- AlIrSc2 (P4/mmm, no. 123), (1 1 0) slab, 11.6 Å film: BEEF-vdW density of states within about 0.2 eV of the Fermi level 0.582 states/eV per atom
- AlAg2 (Cm, no. 8), (0 1 0) slab, 8.7 Å film: PBEsol (remark: doubtful) density of states within about 0.2 eV of the Fermi level 0.322 states/eV per atom
- GaLa6Sb2, film with its surfaces parallel to the (10-10) planes, about 15 Å thick (on the ordered crystal's own axes), with Ce for the outermost La: PBEsol (remark: doubtful) density of states within about 0.2 eV of the Fermi level 2.071 states/eV per atom
- VTi2Ge2 (P4/mbm, no. 127), (1 0 0) slab, 9.8 Å film: BEEF-vdW density of states within about 0.2 eV of the Fermi level 0.810 states/eV per atom, spin polarisation near the Fermi level -10.21 %, largest spin moment on one atom 1.507 μB